Calculated properties

ordered HgTe0.25S0.75 (Pmn21), (110) surface plane, terminated by Te over Hg
functional: r²SCAN+rVV10
surface energy: 0.28 J/m2

La2IrO5 (I4/m), (210) surface plane, terminated by LaO over IrO3, from the bulk band edges
functional: r²SCAN
electron affinity: 3.85 eV

Rb3NpO4(OH)2·H2O (P21/c), (010) surface plane, terminated by OH over RbH
functional: r²SCAN
surface energy: 0.22 J/m2

BaNb2O6 (Pbam), Co on Nb's site
functional: r²SCAN with HSE06 band edges
unpaired electrons (charge +2): 4
unpaired electrons (charge +1): 3
unpaired electrons (charge 0): 2
unpaired electrons (charge -1): 1
unpaired electrons (charge -2): 0.00
unpaired electrons (charge -3): 3

barium ditelluride (BaTe2) (I4/mcm), Ba vacancy diffusion, ion charge: 2, path: the easiest
functional: HSE06 on a learned potential's paths
migration barrier: 0.86 eV

Mg3Au (P63/mmc), (10-11) surface plane, terminated by Mg over 2 Mg
functional: r²SCAN
tensile surface stress averaged over directions: 0.5 N/m

thulium mononitride (TmN) (Fm-3m), (210) surface plane, terminated by TmN over TmN
functional: r²SCAN
remark: 4f levels left out
tensile surface stress averaged over directions: 0.7 N/m

Li2CoGeS4 (Pc), (010) surface plane, terminated by LiCoS2 over S, from the bulk band edges
functional: r²SCAN
electron affinity: 4.32 eV